formula	symmetry	case	method	remark	result	experiment
Ca2N (dicalcium nitride)	#166	-	isotropic Eliashberg theory in r²SCAN	-	superconducting transition temperature from isotropic Eliashberg theory 0.0 K	-
Li2CdSnS4	Pmn21	-	Boltzmann equation in r²SCAN	-	off-diagonal fraction κ_OD/κ_L at room temperature (BTE, r2SCAN) 2.00 %; κ_L,max/κ_L,min at room temperature (r2SCAN, BTE) 2.35; smallest eigenvalue of the κ_L tensor at room temperature (r2SCAN-BTE) 3.32 W/m·K; mean phonon Γ/ω at room temperature (r2SCAN BTE) 1.30 %; average κ_L at room temperature (BTE, r2SCAN) 5.61 W/m·K	-
CuAl3As2Te2	#115	-	hybrid DFT (HSE06)	-	cell volume per atom 25 Å³ per atom	-
ZnHfN2	#156	-	Boltzmann equation in r²SCAN	-	off-diagonal fraction κ_OD/κ_L at room temperature (BTE, r2SCAN) 2.48 %; κ_L,max/κ_L,min at room temperature (r2SCAN, BTE) 1.35; smallest eigenvalue of the κ_L tensor at room temperature (r2SCAN-BTE) 6.99 W/m·K; mean phonon Γ/ω at room temperature (r2SCAN BTE) 3.32 %; r2SCAN direction-averaged lattice thermal conductivity κ_L at room temperature 8.6 W/m·K	-
orthorhombic bismuth metasilicate	#36	-	r²SCANh	-	static relative permittivity 35	static permittivity = 30 (orthorhombic)
Zr6PdZn	I4/mmm	-	DFT (r2SCAN)	-	K_0 108 GPa	-
Mn3(AsO4)2	P21/c	-	r²SCAN+U	-	calculated energy gap 2.1 eV	-
Sr2Ag5ScS6	#12	-	a photodiode's simulation (drift-diffusion, with HSE06's gap and AMSET on r²SCAN's bands)	-	photodetector bandwidth 1.18 GHz; product of 3 dB bandwidth and QE 1.18 GHz; saturation photocurrent density 125.0 A/cm²; QE at 355 nm 100 %	-
NaCdCl3	#62	-	hybrid DFT (HSE06)	-	calculated minimum vertical gap between the valence and conduction bands 4.52 eV	-
CuGaSeS	#24	-	DFT (r2SCAN)	-	K_0 77 GPa	-
Nb3Cl7	Cmce	-	r²SCAN+rVV10	-	K_0 32 GPa	-
LiRuIn2	#225	-	r²SCAN+rVV10	-	ΔE_f -0.2 eV atom⁻¹	-
Sr3CaO4	#65	carriers: electrons	full matrix elements in PBEsol, on HSE06's bands	-	full-matrix-element electron mobility 46 cm² V⁻¹ s⁻¹	-
SrLaZnRuO6	#216	-	hybrid DFT (HSE06)	-	calculated minimum vertical gap between the valence and conduction bands 2.64 eV	-
Co2TiGe	#225	-	phonons alone in PBEsol, with the spins held in order, at 300 K	-	electron mean free path due to electron-phonon scattering at room temperature 6.3 nm; electron-phonon resistivity ρ_e-ph at room temperature 42.03 uOhm cm	-
Tc8Co (1 0 0) surface	#139	-	DFT (r2SCAN)	perhaps lowered by a distortion	surface formation energy 2.3 J m⁻²	-
alumotantite (aluminum tantalate)	-	-	hybrid DFT (HSE06)	-	calculated energy gap 5.0 eV	-
Hg2ZnSe3	#44	-	hybrid DFT (HSE06)	-	calculated minimum vertical gap between the valence and conduction bands 0.51 eV	-
Mg2CdSe3	#9	-	Boltzmann equation in r²SCAN+rVV10	-	κ_L,max/κ_L,min at room temperature (r2SCAN, BTE) 1.16; smallest eigenvalue of the κ_L tensor at room temperature (r2SCAN-BTE) 4.95 W/m·K; average frequency-normalised phonon broadening at room temperature from r2SCAN including dispersion interactions 1.0 %; average κ_L at room temperature (BTE, r2SCAN) 5.30 W/m·K	-
PrHfF7	P21	-	DFT (r2SCAN)	-	ΔE_f -4.2 eV atom⁻¹	-
Mn6Si2B	#189	-	DFT (r2SCAN)	-	net magnetization 2.0 μB/atom	-
SnGe4Te4Se	#160	-	r²SCAN's bands fitted to HSE06's (with spin-orbit coupling)	-	band gap used in the calculation (HSE06 with spin-orbit coupling) 0.53 eV	-
Ti3Pt	#223	-	r²SCAN+rVV10	the magnetic order is undecided	maximum local magnetic moment 0.41 μ_B; magnetization 0.09 T; spin polarization ratio at the Fermi energy (absolute value) 3 %; energy by which FM order is favored over the best competing order -9 meV per magnetic atom	-
Li5Ni3N3	#189	-	phonons alone in PBEsol, at 300 K	-	electron mean free path λ (300 K) 35.3 nm	-